First-principles data

4H-SiC (space group P6_3mc), Y dopant on a Si site, 4H, Si(k) site, neutral charge state, 1 unpaired electron, defect concentration 1 × 10²⁰ cm⁻³, directionally averaged by HSE06 (partly with r²SCAN force constants) + T-matrix and Boltzmann transport (remark: the same calculation in r2SCAN missed its lab check; leaves out scattering by the defect's spin or reorientation; rough, as its electronic state depends on the k-points) => lattice thermal conductivity at 300 K (with only the defect's mass change) 212 W/(m K), lattice thermal conductivity at 300 K (with only the defect's force-constant change) 176 W/(m K)